At the r2SCAN level, Lu3SnC (Pm-3m) (on the lattice of Sc3SnC) shows a near-Fermi-level density of states (DOS, window half-width ≈ 0.2 eV) of 0.328 states/eV per atom, an unscreened plasma energy averaged over polarisation directions of 3.693 eV and a directionally averaged resistivity–mean free path product of 19.39 10⁻¹⁶ Ω m².
According to PBEsol, Pd3Ga2 (I4/mmm) has a softest optical mode frequency at q = 0 (negative if unstable) of 71.39 cm⁻¹.
At the HSE06 level, Pb2CdS2Se (P3m1) shows an E_form of -0.58 eV atom⁻¹.
According to r2SCAN, MgPd2Ga (P4/mmm) has an E_form of -0.69 eV atom⁻¹.
At the r2SCAN level, Y3CuZrS7 (P63mc) (remark: doubtful) shows a harmonic mean of the directional hole effective masses of 1.813 m_e.
At the r2SCAN level, In5GaAs2P4 (C2) shows a harmonic mean of the directional hole effective masses of 0.136 m_e.
According to r2SCAN, Ag3AuTe2 (R32) has a harmonic mean of the directional hole effective masses of 0.794 m_e.
According to r2SCAN, Sn2PdTeS4Se (P1) (remark: doubtful: it includes the strain energy of another functional's geometry) has an E_form of -0.38 eV atom⁻¹.
At the r2SCAN level, TiRhZn (P-3m1) shows a room-temperature resistivity of 42.0 μΩ cm.
According to PET-OMat-S (machine-learned potential), Cu3Au-type HfIr3 has an E_form of -0.81 eV atom⁻¹.
According to r2SCAN, La2ZnSi (Pmc2_1) has a near-Fermi-level density of states (DOS, window half-width ≈ 0.2 eV) of 0.955 states/eV per atom.
At the r2SCANh level, CdSiPAs (I2_12_12_1) (on the lattice of MgSiPAs) shows a calculated band-gap energy of 1.80 eV.